Computed values

Task: estimate the BEEF-vdW on rescaled rev-vdW-DF2 geometries result for N in place of one Si atom 3.1 Å below the Si-terminated C54-TiSi2(111) surface (axes a < b < c, N relaxes off the site) (remark: the same calculation in rev-vdW-DF2 missed its lab check on pure metals; the clean surface is partly reconstructed; a host atom moved far off its site).
Answer: substitution energy (N taken from gaseous NH3 minus 3/2 H2, Si returned to solid Si) 2.46 eV

Task: estimate the rev-vdW-DF2 result for one Ti atom filling a single Ta vacancy 4.2 Å beneath the Si-terminated (10-12) facet of TaSi2 (remark: this method missed its lab check on pure metals).
Answer: substitution energy (Ti taken from solid Ti, Ta returned to solid Ta) -0.24 eV

Q: What does rev-vdW-DF2 give for In substituting for one Si atom at a depth of 0.3 Å in Ni/Si-terminated NiSi(111) (c > a > b cell setting) (remark: this method missed its lab check on pure metals)?
A: The substitution energy (In taken from gaseous InH3 minus 3/2 H2, Si returned to solid Si) is -2.08 eV and the segregation energy (from the like site 4.9 Å deep, negative if this site is favored) is -1.27 eV.

Task: estimate the BEEF-vdW on rescaled rev-vdW-DF2 geometries result for a single Ag dopant replacing a host atom 3.7 Å under the Cu(110) surface (remark: the same calculation in rev-vdW-DF2 missed its lab check on pure metals).
Answer: substitution energy (Ag taken from solid Ag, Cu returned to solid Cu) 0.44 eV

Task: estimate the RPBE on r2SCAN geometries result for Mo on Ti's site in amorphous Ru50Ti50 (mean over sites) (remark: not checked against measurements; a learned potential made the glass; only 1 site gave a value).
Answer: substitution energy (against bulk Mo and bulk Ti) 1.01 eV

Task: estimate the r2SCAN+rVV10 on rescaled rev-vdW-DF2 geometries result for I replacing one Ni atom at a depth of 4.4 Å in Ni-terminated δ-Ni2Si(100) (c > a > b cell setting) (remark: the same calculation in rev-vdW-DF2 missed its lab check on pure metals; the clean slab may be magnetic; metastable, as a structure with a displaced host atom lies over 1 eV lower).
Answer: substitution energy (I taken from gaseous HI minus ½ H2, Ni returned to ferromagnetic solid Ni) 6.58 eV

Task: estimate the rev-vdW-DF2 result for Cl_Mo defect 1.7 Å beneath the Si-terminated hexagonal MoSi2(10-11) surface (Cl displaced from the lattice site after relaxation) (remark: this method missed its lab check on pure metals; a host atom moved far off its site; metastable, as a structure with a displaced host atom lies lower).
Answer: substitution energy (Cl taken from gaseous HCl minus ½ H2, Mo returned to solid Mo) 1.69 eV

Task: estimate the RPBE on rescaled rev-vdW-DF2 geometries result for Si substituting for one Co atom at a depth of 4.3 Å in Co/Si-terminated CoSi(100) (remark: the same calculation in rev-vdW-DF2 missed its lab check on pure metals; the clean slab may be magnetic).
Answer: substitution energy (Si taken from solid Si, Co returned to ferromagnetic solid Co) 2.48 eV

Q: What does r2SCAN+rVV10 on rescaled rev-vdW-DF2 geometries give for Mo(321) (stepped surface) with Cu on one top-plane Mo site (remark: the same calculation in rev-vdW-DF2 missed its lab check on pure metals; run without spin, though it may be magnetic)?
A: The substitution energy (Cu taken from solid Cu, Mo returned to solid Mo) is -0.21 eV and the segregation energy (from the like site 4.0 Å deep, negative if this site is favored) is -1.38 eV.

Task: estimate the BEEF-vdW on rescaled rev-vdW-DF2 geometries result for Ta in place of one Ru atom 4.2 Å below the Ru(0001) surface (remark: the same calculation in rev-vdW-DF2 missed its lab check on pure metals).
Answer: substitution energy (Ta taken from solid Ta, Ru returned to solid Ru) -0.68 eV

Task: estimate the rev-vdW-DF2 result for the In_Al defect 4.2 Å beneath the Al/Ni-terminated (110) surface of NiAl (remark: this method missed its lab check on pure metals).
Answer: substitution energy (In taken from gaseous InH3 minus 3/2 H2, Al returned to solid Al) -0.58 eV

Q: What does BEEF-vdW on rescaled rev-vdW-DF2 geometries give for Ni substituting for one Ir atom at a depth of 4.4 Å in Al/Ir-terminated IrAl(110) (remark: the same calculation in rev-vdW-DF2 missed its lab check on pure metals)?
A: The substitution energy (Ni taken from ferromagnetic solid Ni, Ir returned to solid Ir) is 0.76 eV.

Task: estimate the r2SCAN+rVV10 on rescaled rev-vdW-DF2 geometries result for stepped Rh(211) with one Rh atom at a depth of 0.7 Å replaced by Pt (remark: the same calculation in rev-vdW-DF2 missed its lab check on pure metals; the slab may have a lower magnetic state).
Answer: substitution energy (Pt taken from solid Pt, Rh returned to solid Rh) -0.39 eV and segregation energy (from the like site 4.5 Å deep, negative if this site is favored) -0.32 eV

Q: What does RPBE on rescaled rev-vdW-DF2 geometries give for Cu in place of one Si atom 1.5 Å below the Si-terminated IrSi(011) surface (axes b < a < c) (remark: the same calculation in rev-vdW-DF2 missed its lab check on pure metals)?
A: The substitution energy (Cu taken from solid Cu, Si returned to solid Si) is 2.39 eV and the segregation energy (from the like site 4.5 Å deep, negative if this site is favored) is -0.17 eV.

Task: estimate the BEEF-vdW on rescaled rev-vdW-DF2 geometries result for a single Mo dopant replacing a host atom 3.8 Å under the Ir(100) surface (remark: the same calculation in rev-vdW-DF2 missed its lab check on pure metals; the real surface reconstructs, unlike this one).
Answer: substitution energy (Mo taken from solid Mo, Ir returned to solid Ir) -0.93 eV

Task: estimate the rev-vdW-DF2 result for one B atom filling a single Ru vacancy 1.3 Å beneath the Al-terminated (100) facet of RuAl (B displaced from the lattice site after relaxation) (remark: this method missed its lab check on pure metals).
Answer: substitution energy (B taken from gaseous BH3 minus 3/2 H2, Ru returned to solid Ru) 1.38 eV and segregation energy (from the like site 4.3 Å deep, negative if this site is favored) 0.25 eV